DFT results

Formula  Space group  Functional  Result
CsAu2F7  Aea2  r2SCAN meta-GGA  heat of formation -1.61 eV/atom
monoclinic Br2H3NSn  Cm  r2SCAN+rVV10  volume 18.8 Å3/atom
α-BrNZr  -  r2SCAN+rVV10  magnetic moment 0.00 Bohr magnetons per atom
orthorhombic NbPZr  Pnma  r2SCAN meta-GGA  magnetic moment 0.00 Bohr magnetons per atom